| Crystal | Symmetry | Functional | Reflectance (450 nm) [%] | Reflectance (550 nm) [%] | Reflectance (633 nm) [%] | Reflectance (650 nm) [%] |
|---|---|---|---|---|---|---|
| LaAg4Zn | F-43m | r2SCAN | 56 | 64 | 69 | 68 |
| Pd4SnSi3 | Pm | r2SCAN | 52 | 53 | 52 | 51 |
| CuAg4Zn5 | P4/mmm | r2SCAN | 58 | 64 | 78 | 83 |
| La3Ni2Ga7 | R-3m | r2SCAN | 56 | 60 | 59 | 59 |
| W7Cr | R-3m | r2SCAN | 54 | 57 | 57 | 57 |
| LaRuIn5 | P4/mmm | r2SCAN | 58 | 57 | 53 | 52 |
| ScMg2Pd3 | Cmmm | r2SCAN | 43 | 53 | 65 | 67 |
| SrIr3Ga4 | P4/mmm | r2SCAN | 56 | 55 | 57 | 58 |